Calculated properties

Within r²SCAN, MgSc2Nb3N6 (C2/m) is found to have a ρλ along the worst axis of 39.4 ×10⁻¹⁶ Ω m².
Within r²SCAN, SnAl5Ba5 (No. 187) is found to have a ρλ along the worst axis of 58.8 ×10⁻¹⁶ Ω m².
Within r²SCAN, BaAu6Al4 (P1) is found to have a ρλ along the worst axis of 33.5 ×10⁻¹⁶ Ω m².
Au4BaAs2 (No. 12) was studied in r2SCAN+rVV10, where its ρλ along the worst axis equals 115 ×10⁻¹⁶ Ω m².